First-principles data

AlB3N4 [P3m1], +2% biaxial strain in the (11-20) plane by PBE → εzz (z normal to the (11-20) plane) -0.662 %